First-principles data

## bare amorphous HfO2, bis(ethylbenzene)molybdenum adsorbed, 1.19 nm² cell
transition-state theory on r²SCAN+rVV10 results
remark: crowded by its periodic images; one patch of a glass that a learned potential made
Arrhenius activation energy of molecular desorption at 250 °C: 1.50 eV
log10 of the pre-exponential for desorption of the adsorbed molecule without reaction, in s⁻¹, at 250 °C: 18.8
log10[k_des,mol (s⁻¹)] at 150 °C: 0.9
log10[k_des,mol (s⁻¹)] at 250 °C: 4.4
log10[k_des,mol (s⁻¹)] at 350 °C: 6.7
log10[k_des,mol (s⁻¹)] at 450 °C: 8.3